Simulation summary

low-density a-InGaZnO4 (ρ = 4.75 g/cm³), In atom (neighbours O at 2.10, 2.14, 2.15, 2.20, 2.24 and 2.42 Å; nearest metal In at 3.15 Å; 2.69 Å from the defect) at interstitial H (charge +1; as a hydroxyl; nearest metals In at 2.6 Å, In at 2.7 Å, Zn at 3.0 Å, Zn at 3.6 Å and Zn at 3.8 Å) by r2SCAN ΔSCF (remark: not checked against measurements; a learned potential made the glass; without the cell's charged background, about 0.2 eV higher per unit of positive charge) → In 3d binding energy relative to the average for indium in the defect-free film 0.34 eV